An O atom (bonded to 2 In and 1 Ga; 2.94 Å from the defect) at an O vacancy holding one H (charge +1; as H on metal; the missing O was bonded to 1 In, 1 Ga and 1 Zn; nearest metals In at 2.1 Å, Zn at 2.4 Å, Ga at 3.3 Å, In at 3.5 Å and Zn at 3.7 Å) in low-density a-InGaZnO4 (ρ = 5.24 g/cm³) was studied in r²SCAN (remark: not checked against measurements; a learned potential made the glass; includes a lasting rearrangement of the glass; without the cell's charged background, about 0.2 eV higher per unit of positive charge; with the core hole its sign may differ), where its initial-state oxygen 1s core-electron binding energy minus its mean value in the film without defects equals 0.25 eV and its defect-induced initial-state shift in the O 1s binding energy of the same atom equals -0.09 eV.